PBE predicts that hexagonal lanthanum sesquioxide in P-3m1, no. 164 (+0.5% biaxial strain parallel to (0001)) has an a-axis length of 3.957 angstrom, a cell length c of 6.145 angstrom, a ρ_calc of 6.492 g/cm3, an average nearest-neighbor distance ⟨dNN⟩ of 2.450 angstrom, a shortest bond length from La to its first coordination sphere of 2.377 angstrom and a distance from lanthanum to the furthest atom in its first coordination sphere of 2.744 angstrom. Experiment gives unstrained La2O3 (hexagonal, P-3m1) a = 3.937, c = 6.13 Å and a density of 6.51 g/cm³ (X-ray).